First-principles data

1. β-Si3N4(0001) with 6.0 NH2 and 6.0 NH per nm², after adding 2.7 HCl per nm², one impact of a neutral 50 eV Ar atom, incident along the normal, on a line that passes 1.67 Å from Cl 1.9 Å above the top and 1.51 Å from H 0.5 Å above the top, slab at 0 K, at the moment of the greatest force on the projectile: r²SCAN molecular dynamics (remark: one trajectory, not a mean) force on the projectile 21.0 eV/Å, distance from the projectile to the nearest H atom 1.75 Å, depth of the projectile (below the host's highest atom, negative above it) 0.68 Å, kinetic energy of the projectile 28.56 eV
2. hexagonal GaN, calcium-on-gallium substitution next to a scandium-on-gallium substitution, charge +1, spin 1, about Cs symmetry, nucleus: Ga with 4 N at 1.91 to 1.99 Å, 1.99 Å from the atom with the most spin, mean of 2 alike: r²SCAN on HSE06 geometries quadrupole coupling eQVzz/h of ⁶⁹Ga 20.9 MHz, net spin on the atom (in its Voronoi cell) -0.006 electrons
3. bixbyite In2O3 (Ia-3), Cd on In's site, charge 0, spin 1/2, on the In site with 6 O at a mean 2.19 Å, about C2 symmetry, nucleus: Cd with 6 O at 2.14 to 2.35 Å, part of the defect, 2.14 Å from the atom with the most spin: DD-PBE0 on HSE06 geometries net spin on the atom (in its Voronoi cell) 0.091 electrons
4. SiO2/strained-Si0.75Ge0.25(001) (in-plane lattice constant of Si), Si atom (bonded to 2 Si at 2.35 Å and 1 Ge at 2.55 Å; 2.0 Å from the defect's centre; 7.9 Å into the Si0.75Ge0.25 from the interface) at a Si vacancy (charge 0; 8.9 Å into the Si0.75Ge0.25 from the interface) in a stack: HSE06 (remark: one small model of the interface; the alloy is an ordered stand-in) intrinsic-atomic-orbital (IAO) charge of Si (ground state) -0.01 e
5. monoclinic Ga2O3, lithium-on-gallium substitution next to a silicon-on-gallium substitution, charge 0, at a 4-fold site of Ga, C1 symmetry: PBEsol at r²SCAN's lattice mean distance from Si to 2 O neighbours (for the defect's Si) 1.641 Å
6. rhombohedral LaAlO3, fluorine-on-oxygen substitution next to a strontium-on-lanthanum substitution, in its lowest form at each charge: HSEsol (remark: rough, as the host's stress is far from linear; depends on the cell's size; not checked against measurements) lowest principal value of the elastic dipole (positive if it expands the crystal) (charge 0) -7.5 eV, middle principal value of the elastic dipole (positive if it expands the crystal) (charge 0) -5.4 eV, highest principal value of the elastic dipole (positive if it expands the crystal) (charge 0) 15.9 eV
7. CCHCHC adsorbed on the Pt (111) facet: rev-vdW-DF2 net Bader charge on the adsorbate -0.35 e, work function change on adsorption (one adsorbate per 1.29 nm²) -0.59 eV, highest harmonic wavenumber of the adsorbate 3082 cm-1
8. bare wurtzite ZnO(10-10), band of the Mo-O stretch of O bonded to Mo (one mode per cell) at the reacting site after the step MoO2Cl2 → MoO2Cl* + Cl*, 1.3 nm² cell: PBEsol (remark: such values missed their lab check in r2SCAN+rVV10; the product may have lower forms) harmonic wavenumber 1022 cm-1
9. FE Hf0.5Zr0.5O2(111) (Pca2_1) between (111)-oriented platinum plates with no voltage across them, 6 cation planes thick, ordered alloy, fcc Pt strained to fit the film, abrupt single-domain model, polarization counted from cubic fluorite, with Al in place of all the outermost cations and 1/2 O removed for each outermost cation at its top interface, polarized away from the top interface: LDA on r²SCAN+rVV10 geometries (remark: not checked against measurements; an electrode reconstructed; an electrode reconstructed in the reference capacitor) shift of the top interface's electron barrier from the stoichiometric interface's 0.00 eV
10. orthorhombic-phase (100) Hf0.5Zr0.5O2 on top of a-SiO2, Si atom (bonded to 4 O at 1.57 to 1.68 Å; 2.8 Å from the defect's centre; 1.0 Å into the amorphous SiO2 from the interface) at an O vacancy with added F (charge +1; 0.4 Å into the orthorhombic Hf0.5Zr0.5O2 from the interface) in a stack: PBEsol ΔSCF on HSE06 geometries (remark: atoms' shifts narrowly missed their lab check; one small model of the interface; the alloy is an ordered stand-in; the frozen core made Si's shifts 12% too large in test molecules) core-level Si 2p binding-energy shift (relative to the mean line inside the amorphous SiO2 without the defect) 0.33 eV, initial-state part of the Si 2p shift (relative to the mean line inside the amorphous SiO2 without the defect) 0.74 eV, final-state (screening) part of the Si 2p shift (relative to the mean line inside the amorphous SiO2 without the defect) -0.41 eV
11. amorphous In-Ga oxide (In:Ga = 1:5), Ga atom (neighbours O at 1.87, 1.87 and 1.91 Å; H at 1.62 Å; nearest metal Ga at 2.98 Å; 1.62 Å from the defect) at an O vacancy holding one H (charge -1; as H on metal; the missing O was bonded to 3 Ga; nearest metals Ga at 1.8 Å, Ga at 1.8 Å, Ga at 2.6 Å, Ga at 3.4 Å and Ga at 3.5 Å): r2SCAN (remark: not checked against measurements; a learned potential made the glass; metals trap two of the electrons, and in HSE06 such forms are almost never as stable as charge +1; includes a lasting rearrangement of the glass; without the cell's charged background, about 0.2 eV higher per unit of positive charge; with the core hole its sign may differ) initial-state Ga 1s binding-energy shift (relative to its element's mean in the defect-free film) 0.73 eV, initial-state Ga 1s binding-energy shift (relative to the same atom without the defect) 0.35 eV
12. a Si vacancy with added 4 H near the interface of Si4O5N2 on Si(001), 1.0 Å into the Si from interface 1: HISS (remark: one site in one model; not checked against measurements) passivation reaction energy (negative if exothermic) exchanging atoms with H2 molecules (Fermi level at mid-gap of Si) -3.18 eV
13. MgO (Fm-3m), Ag on Mg's site, net spin 2 μB at charge +1 and 1 μB at charge 0: r2SCAN mass-weighted displacement ΔQ between the charge states (+1/0) 1.23 amu^½ Å, largest displacement of an atom between the charge states (+1/0) 0.15 Å
14. Pbcn-phase HfO2:Sr, 3.12% cation-site substitution, 1.56% compensating V_O and 1.56% uncompensated V_O on the O sublattice, stress-free, one quasi-random Hf31SrO62 cell: r²SCAN+rVV10 volume per cation site 36.31 Å³
15. reaction SiHCl3* → SiHCl2* + Cl* on Ni-terminated δ-Ni2Si(100) (axes b < a < c) precovered with 2.9 PF3 per nm², 1.05 nm² cell: harmonic transition-state theory on r²SCAN+rVV10//rev-vdW-DF2 (remark: the same calculation in rev-vdW-DF2 missed its lab check on clean surfaces' barriers; the layer rearranges into a higher form than its reference, and a lower one may exist; an adsorbed state may be short-lived; it may split as it lands) log10 of the forward rate constant in s⁻¹ (200 °C) 6.4, log10 of the forward rate constant in s⁻¹ (300 °C) 7.5, log10 of the forward rate constant in s⁻¹ (400 °C) 8.3
16. gas-phase dissociative ionization e⁻ + tmeda → (CH3)2NCH2CH2 + NMe2⁺ (rearranged) + 2 e⁻, parent molecule: tetramethylethylenediamine: r²SCAN-D4//ωB97X-D3(BJ) thermochemical threshold energy at 0 K 8.84 eV
17. cubic RuAl (Pm-3m), W randomly substituted for Al, 6.1 per 100 lattice sites, or 12% of the Al sites, atoms at rest, averaged over directions: r²SCAN + Kubo-Greenwood on PBEsol geometries residual resistivity 31.7 μΩ cm, residual resistivity per defect concentration 5.2 μΩ cm per % of sites
18. aqueous conversion of [Co(C2O4)2(H2O)2]⁻ (octahedral, singlet, ligand bound by 4 carboxyl O) to [Co(C2O4)2(H2O)2]⁻ (octahedral, quintet, ligand bound by 4 carboxyl O), ligand, in any protonation state: oxalate: ωB97M-V/SMD//B3LYP-D4 with no outer waters (remark: not checked against measurements) standard Gibbs energy change at 25 °C 61.8 kJ/mol
19. 4H-SiC (P6_3mc), fluorine-on-carbon substitution next to a vanadium-on-silicon substitution, 4H polytype, charge 0, spin 1, on the hexagonal site of Si and the quasi-cubic site of C, about Cs symmetry, nucleus: Si with 4 C at 1.85 to 1.91 Å, 3.09 Å from the atom with the most spin, mean of 2 alike: r²SCAN on HSE06 geometries net spin on the atom (in its Voronoi cell) 0.015 electrons
20. cubic C (Fd-3m), substitutional sulfur dopant next to a substitutional sulfur dopant, charge +1, spin 1/2, about C2h symmetry, nucleus: C with 4 C at 1.52 to 1.55 Å, 3.91 Å from the atom with the most spin, mean of 4 alike: r²SCAN on HSE06 geometries (remark: in a test radical the isotropic part was over 25% off the all-electron value) isotropic ¹³C hyperfine coupling a 7.19 MHz, axial ¹³C hyperfine coupling b (A∥ = a + 2b) 0.72 MHz
21. amorphous In-Ga-Zn-O (In:Ga:Zn = 1:4:1), In atom (bonded to 5 O; 3.57 Å from the defect) at interstitial H (charge -1; as H on metal; nearest metals In at 1.8 Å, In at 3.0 Å, Ga at 3.1 Å, Ga at 3.2 Å and Ga at 3.2 Å): r2SCAN (remark: such values missed their lab check, which had only other elements; a learned potential made the glass; usually not the lowest form at this charge; includes a lasting rearrangement of the glass) quadrupole coupling C_Q of ¹¹⁵In 233 MHz, field-gradient asymmetry η 0.70
22. a free-standing (111) film of 6 cation layers cut from polar orthorhombic (Pca21) HfO2, polar axis c, with 1 × (OH⁻ added on the positive face and H⁺ added on the negative face) per 45 Å² cell: r²SCAN+rVV10 (remark: not checked against measurements) surface energy (mean of both faces, relative to the crystal and free H2O at 0 K) 1.3 J/m², energy relative to the bulk monoclinic (P21/c) phase and free H2O at 0 K 344.6 meV per cation, energy of the crystal that it was cut from relative to the bulk monoclinic (P21/c) phase 44.8 meV per cation, energy change from the bare film (per pair of charges put on the faces, taking up H2O, negative if favorable) -2.912 eV
23. cubic W (Im-3m), Re randomly substituted for W, 6.0 per 100 lattice sites, atoms at rest, averaged over directions: PBEsol + Kubo-Greenwood (remark: spin-orbit coupling, which is left out, would probably raise it) residual resistivity 2.9 μΩ cm, residual resistivity per defect concentration 0.48 μΩ cm per % of sites
24. Hf(NH3)I3(a) → HfI3(a) + NH3(a), HfN(100), Hf/N termination: harmonic transition-state theory on r²SCAN+rVV10//rev-vdW-DF2 (remark: the same calculation in rev-vdW-DF2 missed its lab check on barriers; a lower minimum than the products' lies just after the saddle) log10 of the backward rate constant in s⁻¹ (300 °C, per site at unit coverages) 7.1
25. ZB GaAs, sulfur-on-arsenic substitution next to an interstitial hydrogen atom, net spin 0 μB at charge +2 and 1 μB at charge +1, in a metastable form at charge +2: HSE06 (remark: one charge is never the lowest (negative U); the pair isn't bound at some charges; other motions may carry the capture; such barriers missed their lab check, and real ones can be far lower) Marcus capture barrier (electron capture at charge +2) 0.00 eV
26. interface-adjacent O interstitial in the Al2O3/GaN(0001) heterostructure, 5.4 Å into the GaN from interface 2, the N face, (000-1), of GaN against Al2O3, bonded to 4 Ga at charge +2, bonded to 2 Ga + 1 N at charge 0, Fermi level at the VBM of GaN, against O2 molecules: r2SCAN (remark: one site in one model; not checked against measurements) formation energy (charge 0) 1.74 eV
27. aqueous cleavage of the Si-P bond of SiF3-PH2 (a cluster model of phosphorus-doped silicon) by HF, 3 further explicit waters, etchant at 1 mol/L, associative path: LC-ωPBE-D3(BJ)/SMD//B3LYP-D4 (remark: this method missed its lab check; the change with temperature is unreliable) log10 of the Eyring rate per bond in s⁻¹ (80 °C, 1 mol/L of etchant) 5.9
28. orthorhombic ZrAl (Cmcm), interstitial nitrogen atom next to a zirconium vacancy: RPBE (remark: not checked against measurements; only metastable, as the same atoms are lower as a pair) formation energy relative to that of N's most stable site (extreme Zr-rich limit, where a native defect costs no energy) 3.51 eV, formation energy relative to that of N's most stable site (extreme Al-rich limit, where a native defect costs no energy) 2.33 eV, formation energy relative to that of N's most stable site (chemical potentials midway between their two extremes) 2.92 eV
29. CuInP2S6-type monolayer of CuInP2Se6, at -2% biaxial strain, relaxed from a polar start, dipole pointing up: HSE06 on r²SCAN+rVV10 geometries (remark: not checked against measurements) valence band maximum relative to the vacuum above (at Γ) -5.852 eV, conduction band minimum relative to the vacuum above (at Γ) -3.715 eV
30. free-standing (110) slab of monoclinic (P21/c) Hf0.5Zr0.5O2 with 8 cation layers, Hf and Zr in alternate planes, with 1 × (O replaced by 2 Cl) on each face per 38 Å² cell: r²SCAN+rVV10 (remark: not checked against measurements) surface stress along the cell's 5.27 Å edge (positive if tensile) -1.20 N/m, surface stress perpendicular to the cell's 5.27 Å edge (positive if tensile) 0.21 N/m, magnitude of the shear surface stress along the cell's 5.27 Å edge 0.12 N/m
31. freestanding (001)-oriented ZrO2 thin film 6 cation layers thick, cut from the ferroelectric orthorhombic Pca2_1 phase, polar axis c, 1×2 cell, with 2 × (OH⁻ added on the positive face and H⁺ added on the negative face), doped with 1 Ca for Zr and 1 O vacancy per 53 Å² cell, dopants in the outermost cation layer at the polarization's negative face: r²SCAN+rVV10 (remark: not checked against measurements; includes a lasting rearrangement of the host) solution energy (taking up rock-salt CaO and giving off monoclinic ZrO2) -0.806 eV per Ca
32. Os_1 on Rh(110): r²SCAN+rVV10 (remark: this method missed its lab check on barriers; functionals disagree on its spin; the slab's magnetism may be an artefact) hopping diffusion barrier in the easiest direction 0.585 eV, hopping diffusion barrier in the second easiest direction 1.950 eV, barrier for exchange with a surface atom 0.543 eV